Compound	Symmetry	Case	Theory	Result
Ti3Co3Ge2Si	P-6	-	r2SCAN+rVV10	N(E) within ~0.2 eV of E_F 0.697 states/eV per atom
WC-type niobium(III) nitride	-	+0.5% uniaxial strain along [0001]	GGA-PBE	N(E) within ~0.2 eV of E_F 0.110 states/eV per atom; total energy per atom referenced to zero strain 0.555 meV per atom; uniaxial tensile stress (negative in compression) 3.446 GPa